Tb$_3$Al (#221) was studied in r2SCAN meta-GGA, where its net moment without 4f moments equals 0.72 μB per formula unit, its magnetisation without 4f moments equals 0.078 T and its spin polarisation at Fermi level percent without 4f moments equals 5.
Within r2SCAN meta-GGA, Fe3Rh2 (R-3m) is found to have a nearest neighbours (Fe–Fe) of 2.54 Å and a nearest neighbours (Fe–Rh) of 2.55 Å.
zinc-blende CdSe (F-43m) was studied in r2SCAN with spin–orbit coupling, where its valence split off energy equals 0.35 eV, its valence spin splitting equals 1 meV and its conduction spin splitting equals 0.00 meV.
Tl2GeI2Cl2 (I4/mmm) was studied in r2SCAN+rVV10, where its volume equals 33 Å³/atom.
Within r2SCAN meta-GGA, Ba$_3$PtAu (#12) is found to have an electrons per atom (filled shells, Ba 5p) of 6.0, a band centre from the Fermi level (filled shells, Ba 5p) of -14.28 eV, an electrons per atom (filled shells, Pt 5d) of 9.5, a band centre from the Fermi level (filled shells, Pt 5d) of -2.75 eV, an electrons per atom (filled shells, Au 5d) of 9.8 and a band centre from the Fermi level (filled shells, Au 5d) of -4.66 eV.
LaCuAl$_2$ (#63) was studied in r2SCAN meta-GGA, where its permittivity at 633 nm (ε1) equals -0.24 and its permittivity at 633 nm (ε2) equals 17.
Within HSE06 hybrid DFT, RbHg$_5$Br$_{11}$ (#12) is found to have a calculated band gap of 3.2 eV.
VMoB$_2$ (#38) was studied in r2SCAN meta-GGA, where its bulk modulus equals 307 GPa.
Within r2SCAN+rVV10, K$_4$BiPu$_3$S$_8$ (#166) is found to have a site moments (Pu) of 4.75 μB.
Within HSE06 hybrid DFT, NiAsSe (#14) is found to have a calculated gap of one spin of 1.08 eV.
SrCe$_3$S$_6$ (#11) was studied in r2SCAN+rVV10, where its nearest neighbours (Ce–S) equals 2.72 Å and its nearest neighbours (Sr–S) equals 3.07 Å.
Within r2SCAN meta-GGA, BaPdAuGe2 (P4/nmm) is found to have a field gradient Vzz (Ba) of 1.09 ×10²¹ V/m², a field gradient's asymmetry (Ba) of 0.00, a quadrupole coupling size (Ba) of 6.24 MHz and a highest NQR line (Ba) of 3.12 MHz.